Computed values

1. gaseous HfCl3(hmds), name: (bis(trimethylsilyl)amido)trichlorohafnium: G0W0@ωB97X-D3(BJ)//ωB97X-D3(BJ) (remark: not checked against measurements) binding energy of the occupied level numbered 25 from the HOMO, degenerate sets counted once 25.0 eV
2. gaseous RhCp(py), name: (cyclopentadienyl)(pyridine)rhodium: G0W0@ωB97X-D3(BJ)//ωB97X-D3(BJ) (remark: not checked against measurements) binding energy of the occupied level numbered 25 from the HOMO, degenerate sets counted once 28.3 eV